{"compound": "a single Ni adatom at a B step (with a triangular microfacet) of Ru(0001)", "method": "transition-state theory on RPBE with PBEsol's prefactor", "remark": "the same calculation in r2SCAN+rVV10 missed its lab check on barriers", "hop frequency per pathway on the terrace at 25 °C [s⁻¹]": 1.2e+08, "hop frequency per pathway on the terrace at 100 °C [s⁻¹]": 9.5e+08, "hop frequency per pathway on the terrace at 250 °C [s⁻¹]": 9.9e+09, "hop frequency per pathway on the terrace at 400 °C [s⁻¹]": 3.6e+10}
{"compound": "decomposition of chemisorbed or physisorbed AlH₃F to surface-bound AlH₂F and H on Al/Ru-terminated RuAl(110)", "method": "rev-vdW-DF2", "remark": "the barrier may be too low, as DFT didn't follow the whole path", "breaking Al-H bond distance at the TS [angstrom]": 2.48, "absolute value of the transition-state imaginary frequency, frozen slab [cm^-1]": 413, "net adsorbate charge at the transition state from Bader analysis [e]": -0.17, "ZPVE correction to the forward barrier height [eV]": -0.05}
{"compound": "C-type Y₂O₃", "system": "nickel on the yttrium site, 6-fold O-coordinated Y site, mean distance 2.28 Å, total magnetic moment 1 μB for q = -2 and 0 μB for q = -3, metastable configuration for q = -2", "method": "HSE06", "remark": "it has rearranged away from the named sites; such energies were too low in their lab check", "vertical absorption energy for exciting an electron from the defect at charge -3 to the conduction band [eV]": 1.60}
{"compound": "gaseous Mo(CO)4(SMe2)", "system": "name: tetracarbonyl(dimethyl sulfide)molybdenum", "method": "binary-encounter-Bethe (BEB) theory on G0W0 levels//ωB97X-D3(BJ)", "remark": "not checked against measurements", "Maxwellian-averaged ionization rate coefficient at an electron temperature of 2 eV [m³/s]": 1.6e-15, "Maxwellian-averaged ionization rate coefficient at an electron temperature of 3 eV [m³/s]": 8.9e-15, "Maxwellian-averaged ionization rate coefficient at an electron temperature of 5 eV [m³/s]": 4.5e-14, "Maxwellian-averaged ionization rate coefficient at an electron temperature of 10 eV [m³/s]": 2.1e-13}